DFT results

According to PBEsol, GaB$_{2}$As$_{3}$ (P3m1) has a density of states within about 0.4 eV of the Fermi level of 0.106 states/eV per atom. According to r2SCAN+rVV10, Zn$_{2}$NiO$_{3}$ (P$\bar{3}$m1) (-1% biaxial strain in the (0001) plane) has a largest spin moment on one atom of 1.628 μB, an energy relative to the unstrained cell of 2.039 meV/atom and a mean in-plane stress, positive in tension of -3.506 GPa. At the PBEsol level, GaAl7N8 (Cm) (at 7.5 GPa) shows a volume of 10.2 Å³/atom. At the r2SCAN level, matlockite PbFCl (at 4 GPa) (remark: doubtful) shows a hole mass (harmonic mean over directions) of 0.894 m_e. According to SevenNet-l3i5 (machine-learned potential), ZrTaC (P3m1) has a lowest optical phonon at the zone centre (negative if imaginary) of 136.6 cm⁻¹. According to PBE, PtPdGeSi (Pmn2$_{1}$) (+1% uniaxial strain along [001]) has a lattice constant a of 3.592 Å, a lattice constant b of 5.732 Å, a lattice constant c of 6.217 Å, a density of 10.44 g/cm³, a mean distance to the nearest neighbour of 2.493 Å and a shortest distance from Si to its first shell of neighbours of 2.442 Å. According to PET-OMat-S (machine-learned potential), ordered Ta$_{0.5}$Nb$_{0.5}$C (P$\bar{6}$m2) has a lowest optical phonon at the zone centre (negative if imaginary) of 183.5 cm⁻¹. At the PBE level, VMoN$_{2}$ (P4/mmm) shows a density of 7.575 g/cm³, a mean distance to the nearest neighbour of 2.120 Å, a lattice constant a of 3.007 Å, a lattice constant c of 4.240 Å and a mean distance from the V site to its 6 nearest neighbours of 2.124 Å.